Mg_Ni at the (011) twin boundary of MnP-type NiSi (solute swapped for a Ni atom 3.1 Å from the plane of the boundary, one per 0.66 nm² of boundary area) was studied in r2SCAN (remark: not checked against measurements), where its segregation energy from a substitutional site in bulk NiSi (negative if bound) equals 0.00 eV.